Simulation summary

## FeBiLaCaO₆ (Pc, No. 7)
DFT (r2SCAN) results
density of states at the Fermi level with spin-orbit coupling: 0.07 per eV per atom